First-principles data

When h-BN (monolayer, free-standing), defect: Si_B is calculated with rev-vdW-DF2 (remark: depends on the cell's size; not checked against measurements), the formation energy when neutral (from diamond-structure Si and α-B) is 3.01 eV.

When substitutional Al on the Se site in freestanding 2H-WSe2 monolayer is calculated with hybrid DFT (HSE06) (remark: not checked against measurements), the formation energy when neutral (from fcc Al and solid Se) is 3.78 eV.